{"formula": "NaAg2Bi3S6", "sg": "C2/m", "xc": "r²SCAN", "effective mass of holes in the b direction [m_0]": 0.41, "effective hole mass along the ab-plane normal [m_0]": 0.47, "m*h,a [m_0]": 1.0}
{"formula": "RbCd4P3", "sg": "R-3m", "xc": "r2SCAN+rVV10", "hole eff. mass (ab plane) [m_0]": 0.34, "effective hole mass along the crystallographic c axis [m_0]": 1.9}
{"formula": "KNaO", "sg": "P4/nmm", "xc": "r²SCAN", "hole eff. mass (ab plane) [m_0]": 3.6, "effective hole mass along the crystallographic c axis [m_0]": 8.1}
{"formula": "Rb₅PuO₄", "sg": "P1̄", "xc": "r2SCAN+rVV10", "hole effective mass at 13 degrees from the direction perpendicular to the ab plane [m_0]": 6.6, "valence-band hole effective mass at an angle of 13° to a [m_0]": 12, "effective mass of holes in the b direction [m_0]": 14}